Computed values

We ran PBE on a neutral missing Ge atom in ordered Mg0.5Zn0.5Si0.5Ge0.5O3 in R3, No. 146 (40-site supercell) and found that its mean radial displacement of the defect's first coordination shell (positive outward) is 0.219 Å and its max. displacement of host atoms is 0.363 Å.

When a neutral P vacancy in Al2NP in Cm (under -2.25% of biaxial strain in the (10-10) plane (on the ordered crystal's own axes), 32-atom cell) is calculated with PBE, the mean radial displacement of the defect's first coordination shell (positive outward) is -0.233 Å and the max. displacement of host atoms is 0.388 Å.

We ran PBEsol on a neutral missing Cd atom in ordered Zn0.5Cd0.5Te in I-42d, No. 122 (32-site supercell) and found that its mean radial displacement of the defect's first coordination shell (positive outward) is -0.234 Å and its max. displacement of host atoms is 0.242 Å.

We ran LDA on a neutral missing Ge atom (next to 4 Si) in GeSi2 in P3m1, No. 156 (36-site supercell) and found that its mean radial displacement of the defect's first coordination shell (positive outward) is -0.618 Å and its max. displacement of host atoms is 2.405 Å.

We ran PBE on a neutral missing Ti atom (site 2 of 2) in hexagonal BaTiO3 (30-site supercell) and found that its mean radial displacement of the defect's first coordination shell (positive outward) is 0.155 Å and its max. displacement of host atoms is 0.204 Å.

When a neutral missing Sn atom in Cu3Sn in P6_3/mmc, No. 194 (24-site supercell) is calculated with r2SCAN, the mean radial displacement of the defect's first coordination shell (positive outward) is -0.083 Å and the max. displacement of host atoms is 0.161 Å.

We ran r2SCAN on a neutral missing Mg atom in ordered Mg0.5Cd0.5S0.5Se0.5 in P3m1, No. 156 (36-site supercell) and found that its mean radial displacement of the defect's first coordination shell (positive outward) is 0.034 Å and its max. displacement of host atoms is 0.262 Å.

When neutral Li on the Mg site in Li3Mg3Hg2 in P-6m2, No. 187 (24-site supercell) is calculated with PBEsol, the mean radial displacement of the defect's first coordination shell (positive outward) is -0.030 Å and the max. displacement of host atoms is 0.074 Å.